{"formula": "inverse spinel magnesium gallate", "sg": "Imma", "xc": "SevenNet-0+D3(BJ) (machine-learned potential)", "formation energy from the elements [eV atom⁻¹]": -2.26}
{"formula": "SnGeSe2", "case": "sheet, +4.8% biaxial strain in its plane", "xc": "PW91", "remark": "doubtful", "electron affinity (EA) [eV]": 3.89}